compound, method, remark, Ni–V pair migration energy along [1-10] (Al sites) [eV], Ni–V pair migration energy along [11-1] (Al sites) [eV], "Em(Ni_i) along [1-10], interstitial or interstitialcy [eV]"
Ni diffusion along the Σ3 (112)[1-10] symmetric tilt grain boundary in fcc Al, RPBE, the same calculation in r2SCAN missed its lab check, 0.92, 1.15, 0.71